First-principles data

Ir(CH2CHCH2)3 adsorbed on Ir(111) precovered with 5.6 NH per nm², 1.61 nm² cell
functional: rev-vdW-DF2
remark: the layer has a lower arrangement that the search missed; the search may have missed a lower arrangement of the layer
longest Ir-C bond length in the adsorbate: 2.25 Å
longest C-C bond length in the adsorbate: 1.43 Å